formula  symmetry  system  method  remark  result
Sc₄TaP₅  Immm, no. 71  -  vdW-DF2  -  E_form -1.3 eV atom⁻¹
Pd₁₀Sn₂TeSe₃  Amm2, no. 38  -  r2SCAN+D3(BJ)  -  cell volume per atom 18 A^3/atom
LiBC  P6₃/mmc, no. 194  Ge incorporated on the B sublattice, 1 out of 18  PET-OMAD-S (machine-learned potential)  -  ΔE_sub 3.1 eV
Mg₃Sc₂Au₂Zn  P-4m2, no. 115  Hg incorporated on the Zn sublattice, 1 out of 4  DFT (r2SCAN)  -  ΔE_sub -0.1 eV
Cs₂K₂ZnSb₂  R-3m, no. 166  neutral Sb antisite on the Zn site, simulation box of 28 atoms  DFT-PBEsol  -  cell spin magnetic moment 1 μB; largest atomic spin magnetic moment 0.177 μB
AuBi  -  (10-10) film, about 12 Å thick, with Sb for the outermost Bi  DFT-PBEsol  doubtful  density of states N(E) averaged over approximately EF ± 0.2 eV 0.423 states/eV per atom
Sr₂Ni₃  P-3m1, no. 164  -  PBEsol+DMFT  -  computed bandgap 0.0 eV
Mg₂Pd₅Ag₃Au₂  Cm, no. 8  -  MS-PBEl  -  density of states N(E) averaged over approximately EF ± 0.4 eV 0.381 states/eV per atom
Y₄SeS₂ (10-11)  R-3m, no. 166  slab thickness = 13.3 Å  r2SCAN+D3(BJ)  -  density of states N(E) averaged over approximately EF ± 0.2 eV 0.627 states/eV per atom
Hf₂CrIn  P4/mmm, no. 123  -  DFT (r2SCAN)  -  unit-cell parameter a 3.323 Å; unit-cell parameter c 6.871 Å
Ta₅NbRh₂  P-4m2, no. 115  W incorporated on the Nb sublattice, 1 out of 4  DFT-PBEsol  -  density of states N(E) averaged over approximately EF ± 0.4 eV 0.738 states/eV per atom
D019 MoIr₃  -  Pt incorporated on the Ir sublattice, 1 out of 18  OFR2  -  density of states N(E) averaged over approximately EF ± 0.4 eV 0.681 states/eV per atom
Y3NiSn5  P31m  -  sX-LDA  -  density of states N(E) averaged over approximately EF ± 0.4 eV 0.493 states/eV per atom
MoMn2B4  Immm  (100) surface, 6.0 Å film  BEEF-vdW  -  net magnetic moment μ 0.6 μB/atom
Ag3PS4  Pmn21  Ir substituting for P, 1 in 4  r2SCAN+SOC  -  ΔE_sub 1.7 eV
In₄AlP₄Sb  I-4m2, no. 119  -  PET-OMat-S (machine-learned potential)  -  cell volume per atom 27 A^3/atom